{"compound": "TaNbAsP", "space_group": "Cm", "system": "(1+1) SL", "method": "DFT-r2SCAN", "average distance from Nb to its 6 nearest neighbors [angstrom]": 2.582, "average distance from Ta to its 6 nearest neighbors [angstrom]": 2.579}